Relaxed structures from a DFT study of Cu on Ir's site at the 1/2⟨110⟩ 60° dislocation in Ir (Fm-3m)

They can include metastable forms and reference structures, such as a clean host or a free molecule. Learned potentials proposed many of the starting structures, and made any amorphous part.

The defect in the dipole's cell (CuIr629), relaxed in PBEsol with the first 417 atoms held:
630
Lattice="41.2196 0 -0.6772 1.2199 26.5685 0.7014 0 0 8.1259" pbc="T T T"
Ir 34.02 0.874 -0.262
Ir 29.19 1.041 -0.292
Ir 24.336 1.26 -0.314
Ir 38.848 0.854 -0.192
Ir 35.643 3.057 -0.193
Ir 30.854 3.17 -0.224
Ir 26.027 3.374 -0.24
Ir 32.51 5.323 -0.163
Ir 27.737 5.492 -0.171
Ir 22.82 5.698 -0.175
Ir 40.429 3.069 -0.131
Ir 37.247 5.254 -0.142
Ir 24.94 7.872 -0.109
Ir 20.484 8.04 -0.073
Ir 26.536 10.019 -0.053
Ir 16.011 7.983 0.024
Ir 21.998 10.23 -0.01
Ir 23.564 12.403 0.025
Ir 17.475 10.246 0.074
Ir 19.005 12.484 0.07
Ir 15.953 14.682 0.139
Ir 20.551 14.695 0.09
Ir 22.118 16.889 0.12
Ir 12.946 10.178 0.213
Ir 14.444 12.432 0.158
Ir 11.351 14.57 0.23
Ir 23.715 19.074 0.159
Ir 25.382 21.24 0.206
Ir 11.497 7.925 0.259
Ir 9.859 12.287 0.304
Ir 27.056 23.379 0.269
Ir 28.732 25.497 0.338
Ir 23.893 25.694 0.313
Ir 8.376 9.992 0.387
Ir 5.27 12.09 0.448
Ir 6.76 14.384 0.36
Ir 2.274 7.549 0.544
Ir 6.922 7.704 0.468
Ir 3.773 9.811 0.503
Ir 2.463 0.949 0.604
Ir 3.997 3.19 0.607
Ir 0.762 5.301 0.563
Ir 5.506 5.436 0.586
Ir 7.292 1.122 0.678
Ir 8.803 3.365 0.669
Ir 10.305 5.602 0.677
Ir 12.145 1.304 0.775
Ir 17.028 1.386 0.948
Ir 13.699 3.519 0.879
Ir 21.9 1.357 1.022
Ir 18.641 3.585 1.041
Ir 36.431 0.846 1.119
Ir 31.609 0.943 1.074
Ir 26.766 1.15 1.052
Ir 33.252 3.097 1.143
Ir 28.447 3.265 1.122
Ir 23.597 3.489 1.104
Ir 15.245 5.711 1.092
Ir 38.034 3.048 1.187
Ir 34.88 5.274 1.2
Ir 39.614 5.263 1.228
Ir 30.131 5.398 1.186
Ir 25.317 5.599 1.183
Ir 20.22 5.746 1.175
Ir 27.206 7.746 1.238
Ir 18.258 8.008 1.315
Ir 22.705 7.995 1.259
Ir 24.265 10.141 1.319
Ir 2.131 25.277 1.271
Ir 19.733 10.259 1.379
Ir 21.284 12.469 1.398
Ir 22.851 14.649 1.43
Ir 5.482 23.209 1.39
Ir 6.988 25.452 1.382
Ir 13.752 7.978 1.495
Ir 15.216 10.219 1.49
Ir 16.726 12.467 1.462
Ir 13.652 14.636 1.533
Ir 18.251 14.704 1.465
Ir 24.428 16.827 1.468
Ir 15.171 16.891 1.512
Ir 19.802 16.921 1.481
Ir 12.038 19.034 1.535
Ir 16.707 19.131 1.51
Ir 21.382 19.122 1.511
Ir 8.789 21.141 1.481
Ir 13.537 21.285 1.504
Ir 18.272 21.353 1.531
Ir 10.291 23.387 1.456
Ir 15.081 23.522 1.514
Ir 11.82 25.629 1.454
Ir 12.154 12.372 1.579
Ir 9.054 14.484 1.645
Ir 10.546 16.768 1.584
Ir 7.398 18.868 1.626
Ir 23.007 21.306 1.554
Ir 24.653 23.467 1.613
Ir 19.867 23.557 1.579
Ir 16.652 25.742 1.564
Ir 21.483 25.749 1.647
Ir 9.222 7.81 1.74
Ir 10.664 10.097 1.656
Ir 7.565 12.187 1.735
Ir 5.95 16.577 1.71
Ir 26.309 25.604 1.682
Ir 6.079 9.893 1.807
Ir 0.049 0.886 1.904
Ir 1.602 3.119 1.934
Ir 3.131 5.362 1.928
Ir 4.603 7.618 1.871
Ir 4.875 1.031 1.997
Ir 6.399 3.274 1.99
Ir 7.892 5.521 1.958
Ir 9.719 1.218 2.072
Ir 11.224 3.461 2.081
Ir 14.583 1.353 2.225
Ir 19.468 1.397 2.347
Ir 16.165 3.555 2.34
Ir 12.782 5.647 2.277
Ir 34.02 0.874 2.447
Ir 29.19 1.041 2.416
Ir 24.336 1.26 2.395
Ir 21.138 3.581 2.435
Ir 38.848 0.854 2.517
Ir 35.643 3.057 2.515
Ir 30.854 3.17 2.485
Ir 26.027 3.374 2.469
Ir 32.51 5.323 2.546
Ir 27.737 5.492 2.538
Ir 17.706 5.741 2.507
Ir 22.82 5.698 2.534
Ir 40.429 3.069 2.577
Ir 37.247 5.254 2.567
Ir 24.94 7.872 2.6
Ir 20.484 8.04 2.636
Ir 16.011 7.983 2.732
Ir 26.536 10.019 2.656
Ir 21.998 10.23 2.698
Ir 23.564 12.403 2.733
Ir 4.559 25.355 2.693
Ir 17.475 10.246 2.783
Ir 19.005 12.484 2.778
Ir 15.953 14.682 2.848
Ir 20.551 14.695 2.799
Ir 17.486 16.921 2.847
Ir 22.118 16.889 2.828
Ir 6.395 21.055 2.807
Ir 11.166 21.22 2.848
Ir 7.888 23.301 2.78
Ir 12.688 23.464 2.837
Ir 9.407 25.544 2.772
Ir 12.946 10.178 2.922
Ir 14.444 12.432 2.867
Ir 11.351 14.57 2.938
Ir 12.857 16.839 2.896
Ir 9.711 18.96 2.923
Ir 14.371 19.093 2.871
Ir 19.045 19.142 2.863
Ir 23.715 19.074 2.867
Ir 25.382 21.24 2.915
Ir 15.905 21.333 2.87
Ir 20.639 21.343 2.898
Ir 17.475 23.554 2.904
Ir 14.233 25.7 2.857
Ir 11.497 7.925 2.968
Ir 9.859 12.287 3.013
Ir 8.244 16.68 2.993
Ir 27.056 23.379 2.977
Ir 22.258 23.529 2.953
Ir 28.732 25.497 3.046
Ir 23.893 25.694 3.022
Ir 19.07 25.762 2.969
Ir 8.376 9.992 3.096
Ir 6.76 14.384 3.069
Ir 6.922 7.704 3.177
Ir 3.773 9.811 3.212
Ir 5.27 12.09 3.156
Ir 2.463 0.949 3.312
Ir 3.997 3.19 3.316
Ir 0.762 5.301 3.272
Ir 5.506 5.436 3.295
Ir 2.274 7.549 3.253
Ir 7.292 1.122 3.386
Ir 8.803 3.365 3.377
Ir 10.305 5.602 3.386
Ir 12.145 1.304 3.484
Ir 13.699 3.519 3.587
Ir 17.028 1.386 3.657
Ir 21.9 1.357 3.731
Ir 18.641 3.585 3.749
Ir 36.431 0.846 3.828
Ir 31.609 0.943 3.783
Ir 26.766 1.15 3.761
Ir 28.447 3.265 3.831
Ir 23.597 3.489 3.813
Ir 15.245 5.711 3.801
Ir 38.034 3.048 3.895
Ir 33.252 3.097 3.852
Ir 34.88 5.274 3.908
Ir 39.614 5.263 3.937
Ir 30.131 5.398 3.894
Ir 25.317 5.599 3.892
Ir 20.22 5.746 3.883
Ir 27.206 7.746 3.947
Ir 18.258 8.008 4.023
Ir 22.705 7.995 3.968
Ir 24.265 10.141 4.028
Ir 2.131 25.277 3.98
Ir 19.733 10.259 4.088
Ir 21.284 12.469 4.106
Ir 22.851 14.649 4.139
Ir 5.482 23.209 4.098
Ir 6.988 25.452 4.091
Ir 13.752 7.978 4.203
Ir 15.216 10.219 4.199
Ir 16.726 12.467 4.17
Ir 13.652 14.636 4.241
Ir 18.251 14.704 4.174
Ir 24.428 16.827 4.177
Ir 15.171 16.891 4.221
Ir 19.802 16.921 4.19
Ir 12.038 19.034 4.244
Ir 16.707 19.132 4.218
Ir 21.382 19.122 4.219
Ir 8.789 21.141 4.19
Ir 13.537 21.285 4.213
Ir 18.272 21.353 4.239
Ir 10.291 23.387 4.164
Ir 15.081 23.522 4.222
Ir 11.82 25.629 4.163
Ir 12.154 12.372 4.288
Ir 10.546 16.768 4.292
Ir 7.398 18.868 4.335
Ir 23.007 21.306 4.263
Ir 24.653 23.467 4.322
Ir 19.867 23.557 4.287
Ir 16.652 25.742 4.273
Ir 9.222 7.81 4.449
Ir 10.664 10.097 4.365
Ir 7.565 12.187 4.444
Ir 9.054 14.484 4.353
Ir 5.95 16.577 4.419
Ir 26.309 25.604 4.39
Ir 21.483 25.749 4.355
Ir 6.079 9.893 4.516
Ir 0.049 0.886 4.613
Ir 1.602 3.119 4.642
Ir 3.131 5.362 4.637
Ir 4.603 7.618 4.579
Ir 4.875 1.031 4.705
Ir 6.399 3.274 4.699
Ir 7.892 5.521 4.667
Ir 9.719 1.218 4.78
Ir 11.224 3.461 4.79
Ir 14.583 1.353 4.933
Ir 16.165 3.555 5.048
Ir 12.782 5.647 4.985
Ir 29.19 1.041 5.125
Ir 24.336 1.26 5.103
Ir 19.468 1.397 5.056
Ir 21.138 3.581 5.144
Ir 34.02 0.874 5.156
Ir 38.848 0.854 5.226
Ir 35.643 3.057 5.224
Ir 30.854 3.17 5.194
Ir 26.027 3.374 5.178
Ir 27.737 5.492 5.246
Ir 17.706 5.741 5.216
Ir 22.82 5.698 5.243
Ir 40.429 3.069 5.286
Ir 32.51 5.323 5.254
Ir 37.247 5.254 5.275
Ir 24.94 7.872 5.308
Ir 20.484 8.04 5.344
Ir 16.011 7.983 5.441
Ir 26.536 10.019 5.365
Ir 21.998 10.23 5.407
Ir 23.564 12.403 5.442
Ir 4.559 25.355 5.402
Ir 17.475 10.246 5.492
Ir 19.005 12.484 5.487
Ir 20.551 14.695 5.508
Ir 22.118 16.889 5.537
Ir 6.395 21.055 5.516
Ir 7.888 23.301 5.489
Ir 12.688 23.464 5.546
Ir 9.407 25.544 5.481
Ir 12.946 10.178 5.63
Ir 14.444 12.432 5.576
Ir 11.351 14.57 5.647
Ir 15.953 14.682 5.556
Ir 12.857 16.839 5.605
Ir 17.486 16.921 5.556
Ir 9.711 18.96 5.631
Ir 14.371 19.093 5.58
Ir 19.045 19.142 5.572
Ir 23.715 19.074 5.576
Ir 11.166 21.22 5.557
Ir 25.382 21.24 5.623
Ir 15.905 21.333 5.579
Ir 20.639 21.343 5.607
Ir 17.475 23.554 5.613
Ir 14.233 25.7 5.565
Ir 11.497 7.925 5.676
Ir 9.859 12.287 5.722
Ir 8.244 16.68 5.702
Ir 27.056 23.379 5.686
Ir 22.258 23.529 5.662
Ir 23.893 25.694 5.73
Ir 19.07 25.762 5.678
Ir 8.376 9.992 5.804
Ir 6.76 14.384 5.778
Ir 28.732 25.497 5.755
Ir 6.922 7.704 5.885
Ir 3.773 9.811 5.921
Ir 5.27 12.09 5.865
Ir 2.463 0.949 6.021
Ir 3.997 3.19 6.024
Ir 0.762 5.301 5.981
Ir 5.506 5.436 6.003
Ir 2.274 7.549 5.961
Ir 7.292 1.122 6.095
Ir 8.803 3.365 6.086
Ir 10.305 5.602 6.094
Ir 12.145 1.304 6.192
Ir 13.699 3.519 6.296
Ir 17.028 1.386 6.366
Ir 21.9 1.357 6.439
Ir 36.431 0.846 6.537
Ir 31.609 0.943 6.492
Ir 26.766 1.15 6.47
Ir 28.447 3.265 6.539
Ir 23.597 3.489 6.521
Ir 18.641 3.585 6.458
Ir 15.245 5.711 6.509
Ir 38.034 3.048 6.604
Ir 33.252 3.097 6.561
Ir 34.88 5.274 6.617
Ir 39.614 5.263 6.645
Ir 30.131 5.398 6.603
Ir 25.317 5.599 6.6
Ir 20.22 5.746 6.592
Ir 27.206 7.746 6.655
Ir 18.258 8.008 6.732
Ir 22.705 7.995 6.677
Ir 24.265 10.141 6.737
Ir 2.131 25.277 6.689
Ir 19.733 10.259 6.796
Ir 21.284 12.469 6.815
Ir 22.851 14.649 6.848
Ir 5.482 23.209 6.807
Ir 6.988 25.452 6.799
Ir 13.752 7.978 6.912
Ir 15.216 10.219 6.908
Ir 16.726 12.467 6.879
Ir 18.251 14.704 6.882
Ir 24.428 16.827 6.886
Ir 15.171 16.891 6.929
Ir 19.802 16.921 6.899
Ir 16.707 19.132 6.927
Ir 21.382 19.122 6.928
Ir 8.789 21.141 6.899
Ir 13.537 21.285 6.922
Ir 18.272 21.353 6.948
Ir 10.291 23.387 6.873
Ir 15.081 23.522 6.931
Ir 11.82 25.629 6.871
Ir 12.154 12.372 6.997
Ir 13.652 14.636 6.95
Ir 10.546 16.768 7.001
Ir 7.398 18.868 7.043
Ir 12.038 19.034 6.952
Ir 23.007 21.306 6.971
Ir 24.653 23.467 7.03
Ir 19.867 23.557 6.996
Ir 16.652 25.742 6.982
Ir 10.664 10.097 7.074
Ir 9.054 14.484 7.062
Ir 5.95 16.577 7.128
Ir 26.309 25.604 7.099
Ir 21.483 25.749 7.064
Ir 9.222 7.81 7.158
Ir 6.079 9.893 7.224
Ir 7.565 12.187 7.153
Ir 0.049 0.886 7.322
Ir 3.131 5.362 7.346
Ir 4.603 7.618 7.288
Ir 4.875 1.031 7.414
Ir 1.602 3.119 7.351
Ir 6.399 3.274 7.407
Ir 7.892 5.521 7.376
Ir 9.719 1.218 7.489
Ir 11.224 3.461 7.498
Ir 14.583 1.353 7.642
Ir 12.782 5.647 7.694
Ir 19.468 1.397 7.765
Ir 16.165 3.555 7.757
Ir 21.138 3.581 7.852
Ir 17.706 5.741 7.925
Ir 4.559 25.355 8.11
Ir 6.395 21.055 8.225
Ir 7.888 23.301 8.198
Ir 9.407 25.544 8.19
Ir 12.857 16.839 8.313
Ir 17.486 16.921 8.265
Ir 9.711 18.96 8.34
Ir 14.371 19.093 8.289
Ir 19.045 19.142 8.28
Ir 11.166 21.22 8.266
Ir 15.905 21.333 8.287
Ir 20.639 21.343 8.316
Ir 12.688 23.464 8.254
Ir 17.475 23.554 8.321
Ir 14.233 25.7 8.274
Ir 8.244 16.68 8.411
Ir 22.258 23.529 8.371
Ir 19.07 25.762 8.387
Ir 34.148 7.499 -0.119
Ir 38.822 7.468 -0.116
Ir 29.502 7.641 -0.119
Ir 35.733 9.694 -0.086
Ir 40.366 9.703 -0.112
Ir 31.118 9.818 -0.073
Ir 37.289 11.902 -0.066
Ir 38.812 14.14 -0.054
Ir 40.33 16.381 -0.074
Ir 41.8 18.627 -0.056
Ir 32.695 11.986 -0.033
Ir 28.119 12.183 -0.007
Ir 34.27 14.152 0
Ir 29.713 14.352 0.036
Cu 35.818 16.333 0.028
Ir 25.147 14.571 0.064
Ir 31.298 16.507 0.081
Ir 26.731 16.741 0.108
Ir 32.878 18.642 0.14
Ir 37.29 18.59 0.091
Ir 28.346 18.902 0.158
Ir 35.235 20.865 0.219
Ir 30.177 21.049 0.212
Ir 40.236 20.884 0.269
Ir 36.835 23.015 0.34
Ir 31.897 23.159 0.287
Ir 3.661 16.477 0.446
Ir 38.463 25.213 0.426
Ir 33.594 25.281 0.365
Ir 2.169 14.212 0.516
Ir 41.78 23.074 0.464
Ir 0.67 11.953 0.552
Ir 36.484 7.469 1.238
Ir 41.159 7.497 1.234
Ir 31.818 7.559 1.234
Ir 33.42 9.735 1.276
Ir 38.051 9.68 1.258
Ir 28.819 9.905 1.288
Ir 34.992 11.922 1.306
Ir 39.589 11.915 1.262
Ir 30.402 12.074 1.334
Ir 36.539 14.129 1.325
Ir 41.098 14.16 1.253
Ir 38.057 16.356 1.321
Ir 3.972 20.984 1.347
Ir 25.842 12.3 1.363
Ir 31.991 14.242 1.372
Ir 27.433 14.467 1.405
Ir 33.577 16.406 1.409
Ir 39.544 18.621 1.394
Ir 29.018 16.633 1.452
Ir 35.091 18.58 1.489
Ir 30.627 18.786 1.506
Ir 26.039 19 1.514
Ir 32.637 20.936 1.567
Ir 37.772 20.857 1.591
Ir 27.769 21.151 1.565
Ir 29.471 23.273 1.632
Ir 39.317 23.04 1.74
Ir 34.339 23.052 1.66
Ir 36.027 25.217 1.744
Ir 31.159 25.387 1.704
Ir 4.464 14.287 1.794
Ir 40.908 25.241 1.845
Ir 1.461 9.748 1.895
Ir 2.971 12.012 1.86
Ir 1.382 16.411 1.886
Ir 2.836 18.653 1.851
Ir 1.474 20.936 2.42
Ir 34.148 7.5 2.589
Ir 38.822 7.468 2.594
Ir 29.502 7.641 2.589
Ir 35.733 9.69 2.622
Ir 40.366 9.702 2.597
Ir 31.114 9.81 2.637
Ir 37.291 11.905 2.637
Ir 40.327 16.377 2.622
Ir 41.801 18.628 2.65
Ir 32.694 11.985 2.675
Ir 28.119 12.183 2.701
Ir 38.817 14.137 2.652
Ir 34.27 14.162 2.705
Ir 29.712 14.35 2.744
Ir 35.82 16.354 2.742
Ir 3.045 23.113 2.667
Ir 25.148 14.571 2.773
Ir 31.3 16.508 2.781
Ir 26.731 16.741 2.817
Ir 37.31 18.564 2.789
Ir 32.864 18.649 2.856
Ir 28.346 18.903 2.867
Ir 35.214 20.875 2.931
Ir 30.178 21.048 2.92
Ir 40.236 20.881 2.981
Ir 36.831 23.012 3.049
Ir 31.898 23.159 2.996
Ir 5.104 18.754 3.079
Ir 38.461 25.212 3.135
Ir 33.595 25.281 3.073
Ir 2.169 14.212 3.224
Ir 3.661 16.477 3.154
Ir 41.777 23.073 3.173
Ir 0.669 11.953 3.26
Ir 36.485 7.47 3.946
Ir 41.159 7.497 3.943
Ir 31.818 7.558 3.943
Ir 33.421 9.738 3.984
Ir 38.046 9.698 3.966
Ir 28.818 9.906 3.998
Ir 34.993 11.926 4.015
Ir 39.591 11.915 3.971
Ir 30.402 12.075 4.043
Ir 36.546 14.125 4.039
Ir 41.101 14.159 3.961
Ir 38.083 16.349 4.043
Ir 25.842 12.3 4.071
Ir 31.99 14.241 4.083
Ir 27.434 14.469 4.114
Ir 33.559 16.41 4.125
Ir 39.545 18.616 4.105
Ir 3.973 20.983 4.056
Ir 29.035 16.63 4.16
Ir 35.09 18.576 4.187
Ir 30.623 18.787 4.219
Ir 26.04 19 4.222
Ir 37.765 20.85 4.293
Ir 32.637 20.942 4.276
Ir 27.771 21.152 4.274
Ir 29.471 23.274 4.34
Ir 34.349 23.048 4.368
Ir 39.313 23.038 4.448
Ir 31.16 25.386 4.412
Ir 4.463 14.288 4.503
Ir 36.027 25.216 4.454
Ir 1.461 9.748 4.603
Ir 2.971 12.012 4.568
Ir 1.363 16.412 4.597
Ir 2.835 18.65 4.558
Ir 40.905 25.24 4.553
Ir 1.477 20.936 5.128
Ir 34.148 7.5 5.298
Ir 38.821 7.469 5.3
Ir 29.502 7.641 5.298
Ir 35.733 9.69 5.331
Ir 40.366 9.703 5.304
Ir 31.114 9.81 5.343
Ir 40.331 16.377 5.35
Ir 37.292 11.899 5.352
Ir 32.694 11.985 5.385
Ir 28.119 12.183 5.411
Ir 38.821 14.133 5.36
Ir 34.27 14.162 5.424
Ir 35.827 16.346 5.436
Ir 41.8 18.629 5.363
Ir 3.047 23.113 5.376
Ir 29.712 14.351 5.455
Ir 25.147 14.571 5.481
Ir 31.301 16.511 5.51
Ir 26.732 16.741 5.524
Ir 37.307 18.568 5.516
Ir 32.875 18.65 5.56
Ir 28.344 18.903 5.576
Ir 30.177 21.048 5.629
Ir 35.184 20.862 5.654
Ir 40.236 20.881 5.688
Ir 31.898 23.159 5.704
Ir 5.103 18.754 5.787
Ir 36.821 23.003 5.755
Ir 38.457 25.21 5.843
Ir 33.595 25.281 5.784
Ir 2.169 14.212 5.932
Ir 3.66 16.476 5.861
Ir 41.779 23.073 5.881
Ir 0.669 11.953 5.97
Ir 36.484 7.469 6.655
Ir 41.158 7.497 6.651
Ir 31.817 7.558 6.652
Ir 33.42 9.735 6.691
Ir 38.05 9.68 6.675
Ir 28.819 9.905 6.707
Ir 34.992 11.922 6.725
Ir 39.589 11.914 6.682
Ir 36.546 14.11 6.74
Ir 41.099 14.16 6.672
Ir 30.401 12.074 6.751
Ir 25.842 12.3 6.78
Ir 31.991 14.242 6.794
Ir 27.433 14.467 6.823
Ir 38.063 16.349 6.761
Ir 33.579 16.4 6.841
Ir 39.542 18.617 6.817
Ir 3.973 20.984 6.764
Ir 29.018 16.633 6.869
Ir 35.111 18.551 6.91
Ir 30.628 18.786 6.926
Ir 26.038 19 6.931
Ir 32.633 20.936 6.986
Ir 37.773 20.861 7.001
Ir 27.769 21.151 6.982
Ir 29.471 23.274 7.048
Ir 34.336 23.05 7.08
Ir 31.159 25.386 7.121
Ir 4.463 14.288 7.211
Ir 39.319 23.042 7.157
Ir 36.026 25.216 7.162
Ir 1.461 9.747 7.311
Ir 2.971 12.012 7.277
Ir 1.382 16.411 7.303
Ir 2.837 18.653 7.267
Ir 40.908 25.241 7.261
Ir 1.477 20.935 7.837
Ir 3.046 23.114 8.084
Ir 5.104 18.754 8.496
